First-principles data

Compound; Functional; Remark; Result
WSi2/Si(110), with segregated Pt; DFT (r2SCAN); -; interface energy per unit area 1.19 J/m2
In in the Al matrix (T = 700 K); DFT (r2SCAN); -; "free energy of grain boundary segregation -0.466 eV; lowest site segregation energy ΔE_seg -0.772 eV; solute relaxation volume 9.986 Å^3"
TiO2(110) [P42/mnm] on top of MgF2(110); r2SCAN+rVV10; -; "work per unit area to separate the interface into two free surfaces 1.74 J/m2; shortest distance across the interface 2.03 angstrom; interface dipole barrier -0.42 eV"
Pb(001)/TaN(001) (rock salt type) interface; r2SCAN+rVV10; -; interface spacing 2.68 angstrom
a-Zr0.6Si0.4O1.71N0.19/4H-SiC stack; DFT (r2SCAN); a learned potential made the glass; "gate dielectric density 3.962 g/cm3; gate dielectric optical permittivity ε_opt 3.604"
Ta5Si3/Si(001), with segregated S; r2SCAN with HSE06 band edges; this method failed its lab check; "φBn 0.50 eV; φBp 0.62 eV"
CdS–Cd0.3125Zn0.6875Se heterointerface on a (001) Cd0.3125Zn0.6875Se substrate; HSE06 + SOC; -; "conduction-band offset (Cd0.3125Zn0.6875Se minus CdS) 0.399 eV; valence-band offset (CdS minus Cd0.3125Zn0.6875Se) -0.579 eV; computed Eg(CdS) 2.092 eV; computed Eg(Zn0.6875Cd0.3125Se) 1.913 eV"
BaTiF6(01-12) on a SiO2(100) [I-42d] substrate; r2SCAN+rVV10 with HSE06 band edges; -; "valence-band offset (BaTiF6 minus SiO2) -1.03 eV; conduction-band offset (BaTiF6 minus SiO2) -2.22 eV"